{"compound": "amorphous In-Ga-O with In:Ga = 3:1", "system": "In atom (bonded to 6 O at 2.09 to 2.22 Å), defect-free quenched configuration #7", "method": "r2SCAN", "remark": "such values missed their lab check, which had only other elements; a learned potential made the glass", "QCC C_Q for In-115 [MHz]": 159, "η (EFG)": 0.67}